First-principles data

Ba2MgSr6 [P-6m2, No. 187] / r2SCAN / magnetization 0.024 T / spin polarization of the density of states at the Fermi level 2 %